crystal & symmetry & system & functional & volume per atom [Å^3/atom] \\
\hline
RuPdNi2Si4 & Pm, monoclinic & +2.25% strain applied along the [010] axis & PET-OMAD-S (machine-learned potential) & 13.0 \\
Sr2HfRuO6 & P4/mmm & at 5 GPa & PBE & 12.9 \\